Computed values

N on O's site in amorphous InGaZnO4, at an O site originally bonded to Ga at 2.02 Å, In at 2.11 Å, In at 2.16 Å, In at 2.29 Å by HSE06 (relaxed in HSE06) (remark: a learned potential made the glass; not checked against measurements, and a related check on crystals missed; one site in one model) → transition level below conduction band (0/-1) 1.19 eV, transition level above valence band (0/-1) 1.54 eV